Calculated properties

o-SiP<sub>2</sub> (space group Pnma) / r2SCAN+rVV10 / formation energy from the elements -0.15 eV/atom
Mg<sub>6</sub>Hg<sub>3</sub>Ga<sub>2</sub> intermetallic (space group Ibam) / r²SCAN / formation energy from the elements -0.15 eV/atom
Li<sub>3</sub>ScF<sub>6</sub> (lithium scandium fluoride) (space group P321) / r²SCAN / formation energy from the elements -3.58 eV/atom
2H-MoSeS (space group P63mc) / r2SCAN+rVV10 / formation energy from the elements -0.87 eV/atom
Cr<sub>2</sub>B<sub>3</sub> (chromium boride) (space group Cmcm), spin polarization neglected / r²SCAN / formation energy from the elements -0.33 eV/atom
YNiZn intermetallic (space group P-62m) / r²SCAN / formation energy from the elements -0.42 eV/atom
BaCuScS<sub>3</sub> (barium copper scandium sulfide) (space group Cmcm) / HSE / formation energy from the elements -1.84 eV/atom
BaIrP (space group P213) / r²SCAN / formation energy from the elements -1.09 eV/atom
AgCdVO4 (space group Cmcm) / r2SCAN+rVV10 / formation energy from the elements -1.78 eV/atom
LaTa2O5N (space group P4/mmm) / r²SCAN / formation energy from the elements -2.97 eV/atom
NaCu<sub>4</sub>As (sodium copper arsenide) (space group Cmcm) / r2SCAN+rVV10 / formation energy from the elements -0.14 eV/atom
LiBaIn<sub>3</sub> intermetallic (space group I-4m2) / r²SCAN / formation energy from the elements -0.51 eV/atom